Calculated properties

crystal  space group  case  theory  remark  result  experimental value
CsRbO6Cl2  R3m, rhombohedral  -  LDA  -  hole mass (harmonic mean over directions) 4.153 m_e  -
HfPtS2Se2  Pm, monoclinic  two-dimensional crystal, 2-layer-thick film  r2SCAN+D3(BJ)  -  hole mass (harmonic mean over directions) 0.355 m_e  -
BiSbS3  -  two-dimensional crystal  GGA-PBE  -  hole mass (harmonic mean over directions) 1.371 m_e  -
Zn3CdS2SeTe  Cm, monoclinic  -  mBJ  -  hole mass (harmonic mean over directions) 0.438 m_e  -
Zn2SnSiN4  Pc  -  GGA-PBE  -  hole mass (harmonic mean over directions) 0.931 m_e  -
ordered GaSe0.5S0.5  P6_3mc, hexagonal  two-dimensional crystal, 3-layer-thick film  LDA  -  hole mass (harmonic mean over directions) 3.110 m_e  -
CsKZnS2O6  R3m, rhombohedral  -  PW91  -  hole mass (harmonic mean over directions) 5.464 m_e; energy of mixing from Cs2ZnS2O6 and K2ZnS2O6 in the R-3m structure 7.041 meV/atom  -
Rb2Pb2Cl3IBr2  Pmm2  -  GGA-PBEsol  -  hole mass (harmonic mean over directions) 0.208 m_e; highest zone-centre vibration of the computed cell 207.0 cm⁻¹  -
Na2TaNbS6  R3  -  GGA-PBE  -  hole mass (harmonic mean over directions) 0.925 m_e  -
BiSbTe3  P2/m, monoclinic  -  r2SCAN+D3(BJ)  -  hole mass (harmonic mean over directions) 0.130 m_e  BiSbTe3 (R-3m): hole mass 0.14 m_e (single crystal, cyclotron mass, p-type metallic sample, Shubnikov-de Haas oscillations)
Li3PSe4  I-42m, tetragonal  -  RPBE+D3  -  hole mass (harmonic mean over directions) 1.077 m_e  -
MgCd2Cl6  P-31m  sheet, 3 layers  revPBE+D3(BJ)  doubtful  hole mass (harmonic mean over directions) 1.447 m_e  -
O1-NiO2  -  two-dimensional crystal, 4-layer-thick film  PBE+D3(BJ)  doubtful  hole mass (harmonic mean over directions) 2.999 m_e  -
Hf4Zr3TiS16  P-3m1, trigonal  -  PBE+D3(BJ)  -  hole mass (harmonic mean over directions) 0.607 m_e; shear modulus (Hill average) 28.82 GPa; Young's modulus (Hill average) 69.77 GPa; elastic constant C11 144.3 GPa; elastic constant C12 26.77 GPa; elastic constant C13 8.65 GPa  -
KNaBi8O12I2  Immm, orthorhombic  -  GGA-PBEsol  doubtful  hole mass (harmonic mean over directions) 1.515 m_e  -
Cs4SnGeICl11  Cm, monoclinic  -  r²SCAN  -  hole mass (harmonic mean over directions) 1.376 m_e; energy of mixing from Cs4SnGeCl12 and Cs4SnGeI12 in the R-3m structure 9.229 meV/atom  -
W2Mo2Te3SSe4  Pm, monoclinic  -  revTPSS  -  hole mass (harmonic mean over directions) 1.177 m_e  -
Hf2GeN4  Imma, orthorhombic  -  GGA-PBE  -  hole mass (harmonic mean over directions) 0.585 m_e  -
MgSn5O6  Pmm2, orthorhombic  two-dimensional crystal, 1 layer thick  r2SCAN+D3(BJ)  doubtful  hole mass (harmonic mean over directions) 4.334 m_e  -
WMoO6  Pmc21  sheet, 2 layers  rev-vdW-DF2  -  hole mass (harmonic mean over directions) 1.208 m_e  -
Bi2Sb2Se3Te3  Cm, monoclinic  -  PBE+D3  doubtful: the gap is so narrow that the bands may be inverted  hole mass (harmonic mean over directions) 0.278 m_e  -
Cs2AlGaS4  C2  -  GGA-PBEsol  -  hole mass (harmonic mean over directions) 1.940 m_e; shear modulus (Hill average) 8.26 GPa; Young's modulus (Hill average) 21.23 GPa; highest zone-centre vibration of the computed cell 470.2 cm⁻¹; energy of mixing from CsGaS2 and CsAlS2 in the C2/c structure 1.949 meV/atom; Poisson's ratio (Hill average) 0.286  -
Zn8SeS3Te4  I-4m2  -  GGA-PBEsol  -  hole mass (harmonic mean over directions) 0.220 m_e; energy of mixing from Zn2SeTe and Zn2STe in the P-4m2 structure 1.692 meV/atom  -
HfZrSnGeO8  Pmmm, orthorhombic  -  GGA-PBE  -  hole mass (harmonic mean over directions) 1.926 m_e  -